Task: estimate the harmonic transition-state theory on optB88-vdW//rev-vdW-DF2 result for the reaction AlH3(N(CH3)3)* → AlH3* + N(CH3)3* on Al/Ni-terminated NiAl(110) precovered with 12.8 Al per nm² (0.94 nm² cell) (remark: the same calculation in rev-vdW-DF2 missed its lab check on clean surfaces' barriers; only an estimate, as no saddle converged; may be too fast, as any rise to the separated fragments isn't counted).
Answer: lg(k_fwd/s⁻¹) at 200 °C 9.0, lg(k_fwd/s⁻¹) at 300 °C 10.0, lg(k_fwd/s⁻¹) at 400 °C 10.7 and log10 of the reaction probability per gas-surface collision at 300 °C 0.0

Q: What does transition-state theory on r2SCAN+rVV10 give for H2O adsorbed on a full inhibitor layer of (dimethylamino)trimethylsilane (bound by SiMe3(NMe2) → SiC5H14N* + ½ H2; 1.9 per nm²) on bare Ru(0001) (1.57 nm² cell) (remark: this method missed its lab check on layers' densities and losses)?
A: The Arrhenius Ea for molecular desorption at 250 °C is 0.47 eV, the log10 of the desorption prefactor of the molecularly adsorbed species in s⁻¹ at 250 °C is 15.8, the log10(k_des/s⁻¹) for molecular desorption at 150 °C is 10.2, the log10(k_des/s⁻¹) for molecular desorption at 250 °C is 11.3, the log10(k_des/s⁻¹) for molecular desorption at 350 °C is 12.0 and the log10(k_des/s⁻¹) for molecular desorption at 450 °C is 12.5.

Q: What does r2SCAN+rVV10 give for a Pca2_1 Hf0.5Zr0.5O2 (011) slab in vacuum (6 cation layers) (1 × (F⁻ adsorbate on the positive side, substitutional F at an O site on the negative side) per 37 Å² cell, Hf and Zr occupying alternate planes, polar along c) (remark: the same calculation in HSE06 missed its lab check; the k-mesh can miss a band edge)?
A: The ionisation potential from the bulk valence band maximum at the positively polarised face is 8.53 eV and the ionisation energy from the bulk band edge (polarisation's negative face) is 6.64 eV.

Task: estimate the HSE06 on r2SCAN geometries result for an O atom (bonded to 4 Ga; to 3 Ga without the defect; 3.98 Å from the defect) at an O vacancy (charge +2; the missing O was bonded to 3 Ga; nearest metals Ga at 2.0 Å, Ga at 2.1 Å, Ga at 2.7 Å, Ga at 3.0 Å and Ga at 3.0 Å) in amorphous Ga2O3 (a-Ga2O3) (remark: such values missed their lab check; a learned potential made the glass).
Answer: ¹⁷O NMR quadrupolar coupling parameter C_Q 3.38 MHz

Task: estimate the HSE result for a pair made of substitutional tin and interstitial hydrogen in Ge (overall spin moment 1 μB when the defect charge is 0, 0 μB when it is -1) (remark: one charge is never the lowest (negative U); such energies were too low in their lab check).
Answer: vertical emission energy for recombination of a conduction band electron with the defect in charge state 0 0.45 eV, vertical electron photoionization energy of the defect in charge state -1 0.66 eV, Eem for hole capture at q = -1 (vertical, if radiative) 0.14 eV and vertical excitation energy from the VBM to the defect level, initial charge state 0 0.34 eV

Task: estimate the rev-vdW-DF2 result for splitting of BH2N(CH3)2* into co-products N(CH3)2* and BH2* on the (111) face of molybdenum (remark: this method missed its lab check).
Answer: transition-state energy relative to the adsorbed reactant 0.55 eV and transition-state energy relative to the gas-phase reactant -1.37 eV

Task: estimate the RPBE//rev-vdW-DF2 result for the reaction cyclo[C(CH2)CHCHCHCH]* → cyclo[C(CH2)CCHCHCH]* + H* on Si-terminated PtSi(011) (axes b < a < c) (remark: not checked against measurements).
Answer: reaction energy for separately adsorbed reactants and products 0.33 eV

Task: estimate the PBE0-D3(BJ)//ωB97X-D3(BJ) result for the gas-phase ion-pair formation e⁻ + SiH2FBr → SiH2F⁺ + Br⁻ + e⁻ (remark: not checked against measurements).
Answer: Eth (thermochemical, 0 K) 9.00 eV

Q: What does LDA give for rutile-structured TiO2 ((100) film strained 50% of the way to the lattice of WO2, space group Pnnm, the ideal rutile cell's axes) (remark: not checked against measurements)?
A: The lattice parameter along the a axis is 4.508 angstrom, the b is 4.706 angstrom, the lattice parameter c is 2.837 angstrom and the unit-cell volume per formula unit (V/Z) is 30.09 Å³.

Task: estimate the r2SCAN-D4//PBE0-D3(BJ) result for the gas-phase reaction TiCp(OMe)3 + H2O → Ti(OH)(OMe)3 + CpH (remark: not checked against measurements; the barrier from the reactants' complex may be much higher).
Answer: single-step enthalpy barrier at 298 K from separated reactants 57.7 kJ mol⁻¹

Q: What does RPBE//rev-vdW-DF2 give for the dissociation of adsorbed CH2CCHCCH into adsorbed CH2CCHCC and H on the Al/Rh-terminated RhAl(110) surface (remark: not checked against measurements)?
A: The reaction energy for separately adsorbed reactants and products is 0.56 eV.

Task: estimate the HSE06-D3(BJ)//r2SCAN+rVV10 result for the reaction [C2H5O]* + Hf(NMe2)4 → NMe2* + [C2H5O]Hf(NMe2)3 (Hf(NMe2)4 = tetrakis(dimethylamido)hafnium) at a full inhibitor layer of ethanol (bound by EtOH + OH* → C2H5O* + H2O; 5.6 per nm²) on Cu2O(100) with a bridging OH density of 5.6 nm⁻², as a model of the native oxide on Cu (1.43 nm² of surface per supercell) (remark: not checked against measurements; a higher saddle may lie on the way; from a constrained structure, not a true saddle).
Answer: ΔETS (vs. separated reactants) 1.76 eV and activation barrier from the adsorbed state 2.40 eV

Q: What does DD-PBE0 give for self-trapped holes (a peroxide at charge +2) in amorphous In-Zn oxide (In:Zn = 5:1) (on atoms within a few Å of an O site at the top of the valence band, originally bonded to Zn at 1.87 Å, Zn at 1.88 Å, In at 2.07 Å, Fermi level at the conduction band minimum, against the perfect film) (remark: a learned potential made the glass; not checked against measurements, and a related check on crystals missed; one site in one model)?
A: The formation energy in charge state +2 is 2.77 eV.

Q: What does r²SCAN give for an O atom (bonded to 1 In and 2 Ga; 2.52 Å from the defect) at an O vacancy holding one H (charge -1; as H on metal; the missing O was bonded to 3 In and 1 Ga; nearest metals Ga at 2.0 Å, Ga at 2.2 Å, In at 2.3 Å, In at 2.3 Å and In at 2.9 Å) in amorphous InGaZnO4 (a-InGaZnO4) (remark: not checked against measurements; a learned potential made the glass; metals trap two of the electrons, and in HSE06 such forms are almost never as stable as charge +1; includes a lasting rearrangement of the glass; without the cell's charged background, about 0.2 eV higher per unit of positive charge; with the core hole its sign may differ)?
A: The O 1s XPS binding energy shift (initial-state approximation) referenced to the mean of all O sites in the defect-free film is 0.01 eV and the ΔEB(O 1s, initial state) with respect to the same site in the defect-free cell is 0.00 eV.

Task: estimate the r²SCAN result for vacancy-compensated, anion-doped Pca2₁ HfO2 with N on 6.25% of anion sites and 3.12% of O sites empty (stress-free Hf32O58N4 supercell, uniform ferroelectric switching through the tetragonal phase) (remark: the same calculation in r2SCAN+rVV10 missed its lab check; the tetragonal structure is distorted; real films switch at far lower fields).
Answer: Ec,int from the path's maximum slope, forward direction 10.7 MV/cm and intrinsic coercive field from max. dE/dP along the path, backward switching 7.7 MV/cm

Task: estimate the transition-state theory on rev-vdW-DF2//r2SCAN+rVV10 result for the reaction Hf(NMe2)4 → Hf(NMe2)3* + NMe2* (Hf(NMe2)4 = tetrakis(dimethylamido)hafnium) at a full inhibitor layer of butanethiol (bound by BuSH → C4H9S* + ½ H2; 5.4 per nm²), less one molecule per cell, on clean (111) surface of platinum (surface cell area 1.67 nm², p = 10 Pa) (remark: not checked against measurements; a surface atom is drawn up, over an unknown barrier; an unconfirmed saddle; the inhibitors move aside, over an unknown barrier; the product can fall back, so it assumes a further step that takes 1 s; with estimated vibrations).
Answer: lg(r_net / s⁻¹) per site, competing pathways excluded, T = 150 °C -40.0, lg(r_net / s⁻¹) per site, competing pathways excluded, T = 250 °C -35.9 and lg(r_net / s⁻¹) per site, competing pathways excluded, T = 350 °C -33.0

Task: estimate the rev-vdW-DF2//r2SCAN+rVV10 result for SiMe3(NHSiMe3) adsorbed on β-Si3N4(0001) with 6.0 OH and 6.0 NH per nm² (molecular adsorbate, areal density 0.67 nm⁻²) (remark: not checked against measurements; the surface is metastable, as it has a lower form).
Answer: adsorption energy (negative if bound) -0.77 eV

Q: What does transition-state theory on ωB97M-V//r2SCAN+rVV10 give for the reaction O-[C3H9Si]* + MoO2Cl2 → O-MoOCl2(O[C3H9Si])* at a full inhibitor layer of chlorotrimethylsilane (bound by SiMe3Cl + H* → SiC3H9* + HCl; 2.7 per nm²) on OH-terminated amorphous Al2O3 (7.2 OH nm⁻²) (surface cell area 1.11 nm², p = 10 Pa) (remark: not checked against measurements; one patch of a glass that a learned potential made; the slab has a lower form; with estimated vibrations)?
A: The log10 of the rate constant from the adsorbed state in s⁻¹ at 400 °C is 1.7.

Task: estimate the r2SCAN+rVV10 result for a T-phase (P42/nmc) HfO2 (101) film with 5 layers of metal ions and vacuum on both sides (Miller indices refer to a 3.6 × 3.6 × 5.2 Å cell, 1 O per 45 Å² cell on each surface replaced by 2 F each) (remark: not checked against measurements; it may have no barrier to the lower form; only metastable).
Answer: surface stress f along the 7.13 Å cell axis (f > 0 for tension) 2.50 N/m, surface stress σs perpendicular to the 7.13 Å cell vector (negative if compressive) 4.05 N/m and absolute value of the shear surface stress τxy with x parallel to the 7.13 Å lattice vector 0.89 N/m

Task: estimate the transition-state theory on rev-vdW-DF2//r2SCAN+rVV10 result for the reaction Ru(tmm)(CO)3 → C7H5O3Ru* + H* (by C-H scission; Ru(tmm)(CO)3 = tricarbonyl(trimethylenemethane)ruthenium) at a full inhibitor layer of acetic acid (bound by AcOH → C2H3O2* + ½ H2; 7.4 per nm²), less one molecule per cell, on bare W(110) (1.48 nm² cell, gas at 10 Pa) (remark: not checked against measurements; a lower path may exist; assumes that the H is carried off; with estimated vibrations).
Answer: lg(r_net / s⁻¹) per site, competing pathways excluded, T = 150 °C -35.8, lg(r_net / s⁻¹) per site, competing pathways excluded, T = 250 °C -29.6 and lg(r_net / s⁻¹) per site, competing pathways excluded, T = 350 °C -25.4

Q: What does transition-state theory on rev-vdW-DF2//r2SCAN+rVV10 (no better than guessing on published processes) give for the initial uptake of dicarbonyl(methylcyclopentadienyl)(nitrosyl)molybdenum after the inhibitor acetylacetone (enol) (100 Pa; a layer with a one-molecule gap in each cell wherever it stays) on clean Mo(110) vs. a-Si3N4, σ(NH2) = 4.3 nm⁻², σ(NH) = 4.3 nm⁻² (precursor partial pressure 10 Pa) (remark: this method missed its lab check on sticking probabilities; first steps on ideal surfaces, not a film's selectivity; one patch of a glass that a learned potential made; the slab has a lower form; this approach missed its lab check on selectivity; uptake on Mo(110) may be too high)?
A: The log10(R_Mo(110)/R_Si3N4) for uptake at 150 °C is 12.9, the log10(R_Mo(110)/R_Si3N4) for uptake at 250 °C is 11.5 and the log10(R_Mo(110)/R_Si3N4) for uptake at 350 °C is 10.5.

Q: What does r2SCAN+rVV10//rev-vdW-DF2 give for the reaction Al(CH3CH(CH2)CH3)3Cl* → Al(CH3CH(CH2)CH3)3* + Cl* on Al-terminated RuAl(100) (remark: the same calculation in rev-vdW-DF2 missed its lab check)?
A: The transition-state energy relative to the adsorbed reactant is 0.96 eV.

Q: What does optB88-vdW//rev-vdW-DF2 give for AlCpI adsorbed on Al-terminated θ-CuAl2(001) (remark: the same calculation in rev-vdW-DF2 missed its lab check)?
A: The ΔEf [Al(s), CH4(g), HI(g), H2(g) reference] is 3.39 eV.

Q: What does r2SCAN on HSE06 geometries give for the silicon vacancy in zinc blende SiC (3C polytype, q = -1, S = 3/2, ~Td)?
A: The net unpaired spin on all carbon atoms combined is 2.90 electrons and the net unpaired spin on all silicon atoms combined is 0.10 electrons.